- Ca$_2$Ga$_2$Al [C2/m, #12]: r2SCAN nearest neighbours (Ga–Al) 2.62 Å, nearest neighbours (Ga–Ga) 2.65 Å, nearest neighbours (Ca–Ga) 3.13 Å
- nickel bismuthide [Cmcm, #63]: r2SCAN interband ε2 (0.5 eV) 70, interband ε2 (0.75 eV) 63, interband ε2 (1 eV) 51, interband ε2 (1.25 eV) 44, interband ε2 (1.5 eV) 35, interband ε2 (2 eV) 20
- CePt$_2$Ge$_2$ [P4/nmm, #129]: r2SCAN nearest neighbours (Pt–Ge) 2.47 Å, nearest neighbours (Ce–Ge) 3.27 Å
- iridium trioxide [R$\bar{3}$c, #167]: r2SCAN reflectance (450 nm) 51 %, reflectance (550 nm) 41 %, reflectance (633 nm) 39 %, reflectance (650 nm) 40 %
- Ba$_3$Ge$_4$Si$_2$ [C2/m, #12]: r2SCAN energy of formation -0.52 eV per atom
- RbNpSe2 [R-3m]: r2SCAN+rVV10 magnetisation 0.36 T
- Sc$_5$PS$_5$ [C2/m, #12]: r2SCAN resistivity times mean free path along worst axis 28.1 ×10⁻¹⁶ Ω m²
- Hf2TiZn6 [P6/mmm]: r2SCAN calculated band gap 0.00 eV
- La$_3$ZrAl$_8$ [R3m, #160]: r2SCAN nearest neighbours (Al–Al) 2.75 Å, nearest neighbours (Zr–Al) 3.22 Å, nearest neighbours (La–Al) 3.25 Å
- Li$_{12}$Mg$_3$Si$_4$ [I$\bar{4}$3d, #220]: r2SCAN states at the Fermi level 0.084 per eV per atom
- Rb$_2$La$_2$NpS$_6$ [C2/m, #12]: r2SCAN+rVV10 site moments (Np) 2.94 μB
- RbTl$_2$ScBr$_6$ [R$\bar{3}$, #148]: r2SCAN+rVV10 nearest neighbours (Sc–Br) 2.65 Å, nearest neighbours (Rb–Br) 3.31 Å, nearest neighbours (Tl–Br) 3.33 Å